DFT results

* (31-1) Ba2LaMoO6 surface [C2/m], O-terminated, with O and O beneath, from the bulk band edges: HSE06 hybrid DFT conduction band minimum below the vacuum level 2.57 eV
* (100) K2Ir(NH3)Cl5 surface [Pnma], H-terminated, with NH2 (out of NH2Cl), Cl (out of NH2Cl) and IrCl2 beneath, from the bulk band edges: HSE06 hybrid DFT conduction band minimum below the vacuum level 1.85 eV